Computed values

Q: What does r2SCAN-D4//ωB97X-D3(BJ) give for the gas-phase dissociation BCl(OtBu) → B(OtBu) + Cl (remark: not checked against measurements)?
A: The 0 K bond dissociation energy is 3.50 eV.

Q: What does CCSD(T)//ωB97X-D3(BJ) give for the vapor-phase elimination of atomic F from GeF(OH)3 to give Ge(OH)3 (remark: not checked against measurements)?
A: The 0 K bond dissociation energy is 5.61 eV.

Q: What does CCSD(T)//ωB97X-D3(BJ) give for the loss of OH from TaO(OH)2 to give TaO(OH) in the gas phase (remark: not checked against measurements)?
A: The 0 K bond dissociation energy is 5.47 eV.

Q: What does r2SCAN-D4//ωB97X-D3(BJ) give for the vapor-phase elimination of atomic Cl from AlCl2(OH) to give AlCl(OH) (remark: not checked against measurements)?
A: The 0 K bond dissociation energy is 4.93 eV.

Task: estimate the ωB97M-V//ωB97X-D3(BJ) result for the gas-phase dissociation SnMeCl3 → SnMeCl2 + Cl (remark: not checked against measurements).
Answer: 0 K bond dissociation energy 3.79 eV

Task: estimate the r2SCAN-D4//ωB97X-D3(BJ) result for the vapor-phase elimination of atomic Cl from BCl3 to give BCl2 (remark: not checked against measurements).
Answer: 0 K bond dissociation energy 4.94 eV

Task: estimate the ωB97M-V//ωB97X-D3(BJ) result for the gas-phase dissociation Si(vinyl)F → Si(vinyl) + F (remark: not checked against measurements).
Answer: 0 K bond dissociation energy 6.34 eV

Task: estimate the PBE0-D3(BJ)//ωB97X-D3(BJ) result for the loss of NiPr2 from SnH3(NiPr2) to give SnH3 in the gas phase (remark: not checked against measurements).
Answer: 0 K bond dissociation energy 2.36 eV